## TaVMoC3 (P3m1, No. 156)
DFT (PBEsol) results
volume: 10.0 Å³/atom

## ordered Hf0.25Zr0.75S2 (Cmmm, No. 65)
MACE-MPA-0 (machine-learned potential) results
remark: doubtful: it relaxed to a cell whose proportions differ from the given one's by over 8%
volume: 20.4 Å³/atom